At the BEEF-vdW level, Ca5MgTe5S (Cm, no. 8) shows a calculated energy gap of 1.8 eV.

According to BLYP+D3(BJ), GaB4As3PSb (P1, no. 1) (at 3 GPa) has a m_h* (harmonic average over directions) of 0.238 m₀.

According to r2SCAN+rVV10, YNiCu (Pmma, no. 51) (+1% biaxial strain in the (100) plane) has a calculated energy gap of 0.0 eV.

According to PBEsol+D3(BJ), rhombohedral Bi2Se3 (R-3m, no. 166) (+3% uniaxial strain along [1-100], other dimensions held) has a calculated minimum direct energy gap of 0.335 eV. As measured, unstrained Bi2Se3 (rhombohedral, R-3m) has a band gap of 0.3 eV (single crystal).

At the HSE level, Li5MnPt6 (Immm, no. 71) (spins alternating (001) planes) shows a total magnetic moment per atom of 0.0 μB per atom.

At the MACE-MPA-0 (machine-learned potential) level, ordered Ga0.2Al0.8P0.8As0.2 (I-4, no. 82) shows a compression modulus of 92 GPa.

At the rev-vdW-DF2 level, ZrV3Se8 (R-3m, no. 166) shows a formation energy from the elements of -0.8 eV per atom.

According to SevenNet-l3i5 (machine-learned potential), YNbSe4 (I4_1/a, no. 88) (at 2 GPa) has a volume of 24 Å³ per atom.